| Crystal | Symmetry | System | Theory | Result |
|---|---|---|---|---|
| trigonal Cu3GaO6 | P-3m1, no. 164 | - | r2SCAN | ρ_calc 5.81 g cm⁻³; formation energy with respect to competing phases 138 meV per atom; cohesive energy (E_coh) 4.01 eV per atom |
| monoclinic Ba3ScInN4 | C2/c, no. 15 | - | r²SCAN+rVV10 | atomic volume 23.5 Å3/atom |
| trigonal Ca2MgO3 | P-3m1, no. 164 | - | r2SCAN | ρ_calc 3.45 g cm⁻³; formation energy with respect to competing phases 80 meV per atom; cohesive energy (E_coh) 5.46 eV per atom |
| rhombohedral K2Hg3Sn2 | R-3m, no. 166 | (01-15) surface plane | r²SCAN+rVV10 | specific surface energy 0.30 J/m² |